Computed values

| Formula | Symmetry | Case | expt. | Theory | Remark | Result |
|---|---|---|---|---|---|---|
| GaHf₄N₂Zn | P6̄m2 | neutral vacancy on the zinc sublattice, 32-atom cell | - | r2SCAN+SOC | - | DOS within ~0.4 eV of E_F 0.372 states/eV per atom |
| Zr2TaSnSe8 | - | neutral Sn-on-Se antisite (site 7 of 8) in a sheet, 36-atom cell | - | PBEsol | doubtful | WF 5.0 eV |
| Mo₄Si₃W(101) | I4/mcm | 8.7 Å film | - | PBEsol | - | WF 4.5 eV |
| ordered Al₀.₅In₁.₅O₃ | Imm2 | - | - | HSEsol | - | computed band gap 2.5 eV |
| O₆Pt₂Sn | - | neutral vacancy on the oxygen sublattice (next to 1 Pt and 2 Sn) in a sheet, 27-atom cell, from the pure elements | - | PBEsol | - | E_form 3.3 eV |
| MoPd₈ | I4/mmm | - | - | r2SCAN-L | - | DOS within ~0.4 eV of E_F 0.960 states/eV per atom |
| Na2CdSnS4 | I-4 | Li substituting for Na (site 2 of 2), 1 in 8 | - | r2SCAN0 | - | computed largest energy gap near the Fermi level 4.070 eV; computed occupied-unoccupied gap 4.070 eV |
| InNY₂ | Cmcm | - | - | LDA | doubtful: it includes the strain energy of another functional's geometry | enthalpy of formation -1.4 eV per atom |
| Al₂N₄ScY(112̄0) | R3m | 7.8 Å film | - | HISS | - | computed minimum vertical band gap 2.583 eV |
| Hf₄S₂Se₅Te | P3m1 | neutral selenium on the sulfur site (site 2 of 2), 48-atom cell | - | HSEsol | - | DOS within ~0.4 eV of E_F 0.103 states/eV per atom |
| GeO₈SnZn₄ | I4̄m2 | substitutional cadmium on the zinc site, 1 in 8 | - | r²SCAN | - | computed largest energy gap near the Fermi level 1.434 eV; computed occupied-unoccupied gap 1.434 eV |
| CoPtNi2Al4 | P4mm | - | - | PET-OMat-S (machine-learned potential) | - | enthalpy of formation -0.7 eV per atom |
| Zr2Mo2C3 | R3m | (11-20) surface, 6.3 Å film | - | r²SCAN | - | DOS within ~0.2 eV of E_F 0.621 states/eV per atom |
| C₄Si₃Ta | P3m1 | substitutional nitrogen on the carbon site (site 3 of 4), 1 in 16 | - | optB88-vdW | doubtful: the average over energy may be far from the value at the Fermi level itself, and can even change the other way | DOS within ~0.4 eV of E_F 0.328 states/eV per atom |
| Ru₃Ta₄W | I4/mmm | neutral vacancy on the tantalum sublattice, 32-atom cell, from the pure elements | - | r2SCAN-L | doubtful: it includes the strain energy of another functional's geometry | E_form 1.5 eV |
| BaMg5Ga2 | Immm | neutral Ba vacancy, 32-atom cell | - | SCAN | - | DOS within ~0.4 eV of E_F 0.420 states/eV per atom |
| Ba₂Sb₄Sn₂Sr(010) | C2/m | 8.0 Å film | - | PBEsol | - | WF 3.4 eV |
| Li₃PSe₄ (lithium tetraselenophosphate) | I4̄2m | - | - | r2SCAN+D4 | - | volume 23 Å^3/atom |
| ClFeMoO₄ | P4/nmm | ultrathin sheet, 1 layer | - | HSE03 | not the ground state | computed band gap 2.8 eV |
| Ta3Sn | Pm-3n | Be substituting for Sn, 1 in 8 | - | r2SCAN+SOC | - | DOS within ~0.4 eV of E_F 0.978 states/eV per atom |
| SnS2 | I-42d | Al substituting for Sn, 1 in 10 | undoped SnS2 (2H): band gap 2.18 eV | HSE06 | - | computed largest energy gap near the Fermi level 2.699 eV; computed occupied-unoccupied gap 0.138 eV; total magnetic moment per cell 1 μB; largest local spin magnetic moment μ_spin 0.124 μB |
| AgAl₄Ca₂Ga₃ | C222 | substitutional silicon on the gallium site (4-fold site), 1 in 9 | - | PBEsol | doubtful: it relaxed to a cell whose proportions differ from the given one's by over 8% | DOS within ~0.4 eV of E_F 0.270 states/eV per atom |
| BiFr₃(110) | Fm3̄m | 6.6 Å film | - | r2SCAN+SOC | doubtful: it includes the strain energy of another functional's geometry | E_surf 0.1 J m-2 |
| Pd₅Te(010) | C2/m | 7.9 Å film | - | MS-B86bl | - | WF 4.3 eV |